DFT results

Formula	Space group	System	Method	Remark	Result
Pca2₁ Hf₀.₅Zr₀.₅O₂ with 6.25% Y on cation sites, compensated by vacancies on 1.56% of O sites	-	(001) layer under equibiaxial strain of +3%, one Hf₁₅Zr₁₅Y₂O₆₃ special quasi-random cell, domain-wall-free polarization reversal through the tetragonal phase	DFT-LDA	not checked against measurements; the tetragonal structure is no minimum here, so the path may pass by others	energy of the reversed state relative to the start, with the dopants left in place 12.7 meV per formula unit; spontaneous polarization (half the charge switched along c) 42.5 μC/cm²
otherwise H-terminated Si(001)-(2×1)	-	reaction SiH2Br2(g) → SiH2Br* + Br* (dissociative adsorption) at the two atoms of one dimer (bare Si and bare Si), cell area 2.36 nm²	transition-state theory on HSE06-D3(BJ)//r2SCAN+rVV10 with a ωB97M-V cluster correction	r2SCAN+rVV10 missed its lab check on barriers	log10 of the rate constant of crossing the barrier in s⁻¹ (from the adsorbed state, 800 °C) 11.7; log10 of the rate constant of crossing the barrier in s⁻¹ (from the adsorbed state, 1000 °C) 11.8
polar orthorhombic ZrO₂ with Ce substituting for 6.25% of the cations	-	(001)-oriented film, ε = +1% (biaxial), one Zr₃₀Ce₂O₆₄ special quasirandom structure, monodomain, x1 along the long cell axis, x3 along P referenced to fluorite	GGA-PBEsol	not checked against measurements	piezoelectric constant d33,f of a clamped film (along its normal) -5.76 pm/V
amorphous InGaZnO4 of low density (4.75 g/cm³)	-	In atom (bonded to 5 O; 2.64 Å from the defect) at interstitial H (charge +1; as a hydroxyl; nearest metals Zn at 2.3 Å, Zn at 2.4 Å, In at 2.6 Å, Zn at 2.7 Å and Ga at 2.9 Å)	HSE06 on r2SCAN geometries	such values missed their lab check, which had only other elements; a learned potential made the glass	quadrupole coupling C_Q of ¹¹⁵In 282 MHz
perovskite-type SrTiO₃ in which zirconium replaces 2 of the titanium atoms in 8 formula units	-	one SQS supercell, zero stress, Cc symmetry, apc ≤ bpc ≤ cpc	GGA-PBEsol	the same calculation in r2SCAN+rVV10 missed its lab check; the cell is polar, so this may be a frozen ferroelectric's response; omits the quantum motion that keeps real SrTiO3 non-polar	soft-mode frequency along a 43 cm-1; soft-mode frequency along b 43 cm-1; soft-mode frequency along c 132 cm-1; soft-mode share of the ionic permittivity along a 0.25; soft-mode share of the ionic permittivity along b 0.25; soft-mode share of the ionic permittivity along c 0.17
gas-phase reaction GeCl3(OCH2CF3) → GeCl3 + OCH2CF3	-	-	ωB97M(2)//PBE0-D3(BJ)	not checked against measurements	bond dissociation enthalpy at 298 K 367.2 kJ/mol
a-HfO₂ on a-Al₂O₃	-	Al atom (bonded to 4 O at 1.73 to 1.85 Å; 2.0 Å from the defect's centre; 1.4 Å into the amorphous Al2O3 from the interface) at an O vacancy (charge +2; 0.5 Å into the amorphous Al2O3 from the interface) in a stack	HSE06 ΔSCF	atoms' shifts narrowly missed their lab check; one small model of the interface; includes a wider rearrangement of the stack; the frozen core made Al's shifts 12% off in test molecules	core-level Al 2p binding-energy shift (relative to the same atom without the defect) 1.04 eV
NH₂/NH-terminated amorphous Si₃N₄ (4.3 NH₂/nm², 4.3 NH/nm²)	-	reaction Mo(cht)(CO)3 → Mo(cht)(CO)2* + CO (Mo(cht)(CO)3 = tricarbonyl(cycloheptatriene)molybdenum), surface cell area 1.16 nm²	HSE06-D3(BJ)//r2SCAN+rVV10	not checked against measurements; its edge-sharing tetrahedra may be unusually reactive; one patch of a glass that a learned potential made; the slab has a lower form	reaction energy (from the separated reactants to the adsorbed products) -0.22 eV; reaction energy (from the separated reactants to the separated products) -0.03 eV; desorption energy of the gaseous product 0.19 eV
aqueous cleavage of the Si-O bond of Si(CH(CH3)2)(OH)2-OSiH3 (a cluster model of a low-k film or a silane's monolayer) by HF with H3O⁺	-	extra explicit H2O: 3, etchant: 1 mol/L, preassociated, mechanism: associative, path: alternative to lowest found	LC-ωPBE-D3(BJ)/SMD//B3LYP-D4	this method missed its lab check	Gibbs energy barrier at 25 °C (largest rise from the reactants or any minimum reached first) 73.9 kJ/mol
TS1 for In–O bond cleavage in In(OH)₂(H₂O)-OIn(OH)₂(H₂O) (In₂O₃ cluster model) by aqueous H₂PO₄⁻	-	3 further explicit waters, etchant at 1 mol/L, a path on which the metal first binds the new group; at this point: In-O forms	ωB97M-V/SMD//B3LYP-D4	-	In-O Wiberg bond order (bond to the leaving group) 0.39; intrinsic atomic orbital charge on the central In 1.59 e; intrinsic atomic orbital charge on the leaving O -0.91 e; In-O Wiberg bond order (forming bond) 0.07
regular Si-N bond near the interface of nitrided SiO2 on the polar faces of 4H-SiC	-	0.3 Å into the amorphous SiO2 from interface 1, the Si face, (0001), of 4H-SiC against nitrided SiO2, total charge 0, reaction: Si-N + H2 → Si-H + H-N	r²SCAN	one path at one site in one model; more than one step, with one saddle converged; not checked against measurements	energy of the transition state relative to the neutral site alone and H2 in the gas 2.47 eV
(CH3)2NNH2 adsorbed on Rh(111)	-	-	optB88-vdW//rev-vdW-DF2	the same calculation in rev-vdW-DF2 missed its lab check on binding energies	harmonic free energy of adsorption at 10 Pa (200 °C) -0.34 eV; harmonic free energy of adsorption at 10 Pa (300 °C) -0.07 eV; harmonic free energy of adsorption at 10 Pa (400 °C) 0.20 eV
a-SiCN:H with 39 at.% H (modeled as Si₃₆N₂₂C₂₈H₅₄)	-	reaction Si-CH3 + H2O → Si-OH + CH4 of one molecule with one Si-CH3 bond, for a single Si–C bond of 1.87 Å chosen as representative, the attacked Si having 1 H and 3 C nearest neighbours and the leaving C having 3 H and 1 Si, at 105°, 113° and 114° to the bond	r2SCAN+rVV10	this method missed its lab check on reaction energies; the glass is a bond-switching model	free energy of reaction (each gas at 1 bar, with the by-product removed to the gas, 25 °C) -1.21 eV; free energy of reaction (each gas at 1 bar, with the by-product removed to the gas, 400 °C) -1.14 eV; free energy of reaction (each gas at 1 bar, with the by-product removed to the gas, 900 °C) -1.04 eV
Si–Ge hydrolysis (cluster: SiH₂(GeH₃)-GeH₃, model for: SiGe, reagent and solvent: water)	-	associative pathway in pure water, 3 extra explicit H2O	r2SCAN-D4/SMD//B3LYP-D4	this method missed its lab check; ωB97M-V's barriers for Ge and SiGe are far above those from measured etch rates	Gibbs energy barrier at 25 °C (largest rise from the reactants or any minimum reached first) 108.4 kJ/mol; log10 of the Eyring rate per bond in s⁻¹ (25 °C, in pure water) -6.2
Rh2Si	Pnma	(111) surface, outer planes as cut: Rh/Si/Si/Rh at depths of 0.0/0.6/0.8/0.9 Å, axes: 5.5 × 3.9 × 7.4 Å	rev-vdW-DF2	not checked against measurements	work function 4.69 eV
the gas-phase dissociation SnCl3(OMe)⁻ → SnCl3⁻ + OCH3	-	-	ωB97M-V//ωB97X-D3(BJ)	not checked against measurements	dissociation energy at 0 K 1.15 eV
SrGeO₃ (perovskite)	-	stress-free, space group Pm-3m, pseudocubic axes a ≤ b ≤ c	PBEsol on r2SCAN+rVV10 geometries	this method missed its lab check; its symmetry isn't settled	optical permittivity along a 4.87; optical permittivity along b 4.87; optical permittivity along c 4.87
amorphous indium gallium zinc oxide with an atomic ratio of In:Ga:Zn = 2:1:1	-	O atom (bonded to 2 In and 1 Zn; 3.72 Å from the defect) at an O vacancy holding one H (charge +1; as H on metal; the missing O was bonded to 1 In, 1 Ga and 1 Zn; nearest metals Ga at 1.7 Å, Zn at 2.1 Å, In at 2.1 Å, In at 3.6 Å and In at 3.8 Å)	r²SCAN	such values missed their lab check; a learned potential made the glass	quadrupole coupling C_Q of ¹⁷O 4.95 MHz; field-gradient asymmetry η 0.31
Si-C bond-breaking step in wet etching of low-k SiCOH (modeled by the SiF₃-CH₃ cluster) by aqueous HF₂⁻	-	1 further explicit water, etchant at 1 mol/L, associative path	PBE0-D3(BJ)/SMD//B3LYP-D4	this method missed its lab check; B3LYP-D4 and ωB97M-V disagree, so the saddle may be misplaced; with so few waters the separated reactants lie too high, so the etchant seems too reactive	Gibbs energy barrier at 25 °C (largest rise from the reactants or any minimum reached first) 131.1 kJ/mol; log10 of the Eyring rate per bond in s⁻¹ (25 °C, 1 mol/L of etchant) -10.2
ZrSiO4	I41/amd	Y on Zr's site, in its lowest form at each charge	DD-r2SCAN	not checked against measurements	relaxation volume (charge +1, Fermi level at the valence band top) 10.7 Å³; relaxation volume (charge +1, Fermi level at the conduction band bottom) 15.0 Å³
OH-terminated amorphous HfO₂ (6.7 OH nm⁻²)	-	reaction O-H* + HfCp(OMe)3 → O-Hf(OMe)3* + CpH (HfCp(OMe)3 = (cyclopentadienyl)trimethoxohafnium), supercell area 1.19 nm², p_gas = 10 Pa	transition-state theory on ωB97M-V//r2SCAN+rVV10	r2SCAN+rVV10 missed its lab check on sticking probabilities; one patch of a glass that a learned potential made; with estimated vibrations	log10 of the rate constant of the reaction from the adsorbed state in s⁻¹ (250 °C) 0.0
LaSi₂ (lanthanum disilicide)	#141	Si vacancy	RPBE + transition-state theory with r2SCAN vibrations	the same calculation in r2SCAN missed its lab check on diffusion in compounds	log10 of the defect's own diffusion coefficient in cm²/s at 300 °C (in the basal plane) -5.7
Rh_3 on α-cristobalite SiO₂(101) with 4.9 F/nm²	-	prior to any reaction with the substrate	r2SCAN+rVV10	this method missed its lab check; rests on an intact structure that is metastable against reacting with the surface; the flat form isn't level	energy of the heaped or upright form less the flat-lying form 0.07 eV
reaction AlH(acac)* → Al(acac)* + H* on Co(0001)	-	acac: acetylacetonate	harmonic transition-state theory on r2SCAN+rVV10//rev-vdW-DF2	the same calculation in rev-vdW-DF2 missed its lab check on barriers	log10 of the backward rate constant in s⁻¹ (300 °C, per site at unit coverages) 11.8
α-molybdenum ditelluride	-	Ta atom occupying a Mo lattice site	r2SCAN+rVV10	-	Bader charge of the Ta atom (defect charge -1) 1.27 e
isolated neutral Sc–Ga diatomic system	-	Sc → Ga (at rest), vs. E_lab, classical scattering on the repulsive part of V(r), lowest state found	scalar-relativistic r2SCAN	not checked against measurements	nuclear stopping cross section (at 164 eV) 285 eV Å²; nuclear stopping cross section (at 493 eV) 499 eV Å²; nuclear stopping cross section (at 1645 eV) 841 eV Å²; nuclear stopping cross section (at 4934 eV) 1280 eV Å²
gaseous Ge(OH)4	-	name: tetrahydroxygermane	ωB97X-D3(BJ)	-	Hirshfeld charge on the Ge atom 0.64 e; Hirshfeld charge on each hydroxo ligand -0.16 e
gas-phase reaction HfCpCl3 + cyclo[NHSiH2NHSiH2] → Hf(NHSiH2NHSiH2(cyclo[CHCHCHCHCH]))Cl3	-	second reactant: a molecular model of a silazane ring of two Si; surface modeled: silicon nitride	r2SCAN-D4//ωB97X-D3(BJ)	not checked against measurements; another of the model's groups binds in the highest saddle, which may lie too low; a structure keeps a stray imaginary mode	activation enthalpy at 298 K (from separated reactants, singlet path) 68.6 kJ/mol
a shorted capacitor of polar (Pca21) ZrO2 (001) between N-ended TaN(111) electrodes	-	8 cation planes thick, rock-salt TaN strained to fit the film, abrupt single-domain model, polarization counted from cubic fluorite, polarity named as it started, at the interface that the polarization points away from	r2SCAN+rVV10	not checked against measurements; the film didn't stay uniform, so its phase and any polarization are only the starting ones; an electrode reconstructed; the film reconstructed here	distance from the film's outermost cations to the electrode's first plane 3.85 Å; buckling of the electrode's first plane 0.25 Å; Bader charge of the nearer half of the electrode 3.06 e/nm²; mean Bader charge of the film's outermost O -1.26 e; greatest height of the film's O beyond its outermost cations 1.62 Å
clean strained Ge(001)-(2×1), ε∥ = −3.0%	-	reaction AsH3(g) → AsH2* + H* (dissociative adsorption) at the two atoms of one dimer (bare Ge and bare Ge), 2.41 nm² supercell	RPBE//r2SCAN+rVV10	r2SCAN+rVV10 missed its lab check on barriers	activation barrier (from the adsorbed state) 0.76 eV; transition-state energy (relative to the separated reactants) 0.59 eV; reverse barrier 1.52 eV
LaCl₃(101̄0)	-	reaction La(acac)* + 2 Cl* → La vacancy + LaCl2(acac)(g) at a top La atom (originally bonded to 8 Cl), 1.96 nm² supercell	rev-vdW-DF2//r2SCAN+rVV10	not checked against measurements	desorption energy of the etch product 4.13 eV
amorphous Ga2O3	-	H atom (neighbours Ga at 1.58 Å (which has 3 O); nearest O at 2.79 and 2.94 Å) at an O vacancy holding one H (charge 0; as H on metal; the missing O was bonded to 3 Ga; nearest metals Ga at 1.9 Å, Ga at 2.0 Å, Ga at 2.4 Å, Ga at 3.4 Å and Ga at 3.6 Å)	r²SCAN	not checked against measurements; a learned potential made the glass; it may ionize in a larger cell; this form is never the stable one in HSE06	isotropic ¹H hyperfine coupling -35.3 MHz; principal ¹H hyperfine value (smallest in size) -9.6 MHz; principal ¹H hyperfine value (middle in size) -47.8 MHz; principal ¹H hyperfine value (largest in size) -48.4 MHz